Q: What does GGA-PBE give for monoclinic ordered ZrGe0.5Si0.5 (space group P2_1/m)?
A: The enthalpy of formation is -0.88 eV per atom.

Q: What does r²SCAN give for monoclinic Cl7CsMo2 (space group P2_1/m)?
A: The enthalpy of formation is -1.43 eV per atom.

Q: What does HSEsol give for tetragonal BrCl2CsSn (space group P4/mbm)?
A: The enthalpy of formation is -1.45 eV per atom.

Q: What does GGA-PBE give for Na2CdGeS4 (space group Pc)?
A: The enthalpy of formation is -0.80 eV per atom.

Task: estimate the HSE result for trigonal Be2C2Hf (space group P-3m1).
Answer: enthalpy of formation -0.53 eV per atom

Q: What does r2SCAN+U+rVV10 give for hexagonal Br5K3Mn (space group P6_3/mcm)?
A: The enthalpy of formation is -1.70 eV per atom.

Task: estimate the r²SCAN result for hexagonal SrNiO3 (space group P63/mmc).
Answer: enthalpy of formation -1.94 eV per atom

Q: What does r2SCAN+rVV10 give for monoclinic Cl4MgN2Ti2 (space group C2/m)?
A: The enthalpy of formation is -1.81 eV per atom.

Task: estimate the GGA-PBE result for tetragonal Cs2HfTe4Zn (space group I-42m).
Answer: enthalpy of formation -0.81 eV per atom

Q: What does r2SCAN+rVV10 give for Cs2PbBrF5 (space group Cm)?
A: The enthalpy of formation is -2.42 eV per atom.

Q: What does r2SCAN+rVV10 give for hexagonal RbSe2Y (space group P6_3/mmc)?
A: The enthalpy of formation is -2.04 eV per atom.

Q: What does r2SCAN+rVV10 give for monoclinic AuI3Te (space group C2/m)?
A: The enthalpy of formation is 0.01 eV per atom.

Task: estimate the HSE result for monoclinic Na5NbO8Sm2 (space group P2/m).
Answer: enthalpy of formation -2.49 eV per atom

Q: What does r²SCAN give for orthorhombic AsCs2H6Ru (space group Imm2)?
A: The enthalpy of formation is -0.22 eV per atom.

Q: What does r2SCAN+rVV10 give for orthorhombic Ba2CsLaS4 (space group Cmmm)?
A: The enthalpy of formation is -2.31 eV per atom.

Task: estimate the r²SCAN result for UTaN2 (space group P63/mmc) (no spin).
Answer: enthalpy of formation -1.30 eV per atom

Q: What does r²SCAN give for hexagonal B2CeIr3 (space group P6/mmm)?
A: The enthalpy of formation is -0.75 eV per atom.

Task: estimate the r2SCAN+D4 result for monoclinic IS4 (space group C2/c).
Answer: enthalpy of formation 0.02 eV per atom

Task: estimate the r²SCAN result for tetragonal FeHf4P (space group P4/mcc).
Answer: enthalpy of formation -0.52 eV per atom

Q: What does r²SCAN give for monoclinic MoP4 (space group C2/m)?
A: The enthalpy of formation is -0.33 eV per atom.

Task: estimate the r2SCAN+U result for LiCo3Ge2O8 (space group C2/m).
Answer: enthalpy of formation -1.67 eV per atom

Q: What does r²SCAN give for orthorhombic Ni3O4 (space group Cmmm)?
A: The enthalpy of formation is -1.12 eV per atom.

Task: estimate the GGA-PBE result for orthorhombic C2Cr3 (space group Pnma).
Answer: enthalpy of formation -0.12 eV per atom
In the lab, it shows a formation enthalpy of -87.8 kJ/mol (orthorhombic, 298 K).

Task: estimate the r²SCAN result for AgCrTiS4 (space group I212121).
Answer: enthalpy of formation -1.06 eV per atom

Q: What does GGA-PBE give for Nb4SiSb2 (space group I4/mcm)?
A: The enthalpy of formation is -0.46 eV per atom.

Task: estimate the r2SCAN+rVV10 result for cubic Cl6Cs2CuPb (space group Fm-3m).
Answer: enthalpy of formation -1.65 eV per atom

Task: estimate the r2SCAN+U result for triclinic CrMnO6Ti2 (space group P1).
Answer: enthalpy of formation -2.77 eV per atom

Q: What does r2SCAN+rVV10 give for monoclinic Cl6Gd3N (space group C2/m)?
A: The enthalpy of formation is -2.47 eV per atom.

Q: What does r²SCAN give for cubic Cu2HfIn (space group Fm-3m)?
A: The enthalpy of formation is -0.21 eV per atom.

Task: estimate the r2SCAN+D4 result for triclinic C3H2N2Cl12 (space group P1).
Answer: enthalpy of formation -0.20 eV per atom

Q: What does r²SCAN give for Co8P (space group I4/mmm)?
A: The enthalpy of formation is 0.00 eV per atom.

Q: What does r2SCAN+D4 give for triclinic ordered Te3BrCl (space group P-1)?
A: The enthalpy of formation is -0.27 eV per atom.